{"compound": "GaN(10-10), with one NH2 on each top Ga and one H on each top N", "system": "etch step *NH + HCl(g) → Cl (on 1 Ga) + *NH-H (HCl splitting its H-Cl bond), 0.99 nm² cell", "method": "r2SCAN+rVV10", "remark": "not checked against measurements; a barrierless path may exist; a higher saddle may lie on the way; the saddle covers only a later part of the step; the saddle covers only part of the step", "reverse barrier height [eV]": 0.20}
{"compound": "the reaction IrF6* + H* → IrF5* + HF* on Ir(111)", "method": "r2SCAN+rVV10//rev-vdW-DF2", "remark": "the same calculation in rev-vdW-DF2 missed its lab check; the saddle is only one stage's, and another may be higher; DFT didn't follow the whole path", "activation energy relative to the separately adsorbed reactants [eV]": 1.02}
{"compound": "HNMe2 adsorbed on bare NiAl(110)", "system": "molecular adsorption, coverage 1.08 nm⁻²", "method": "r2SCAN+rVV10", "remark": "this method missed its lab check", "E_ads (negative for stable adsorption) [eV]": -1.21}
{"compound": "GeCl3⁺ formation from gas-phase GeCl3I (e⁻ + GeCl3I → GeCl3⁺ + I + 2e⁻)", "method": "CCSD(T)//ωB97X-D3(BJ)", "remark": "not checked against measurements", "thermochemical threshold at 0 K [eV]": 10.98}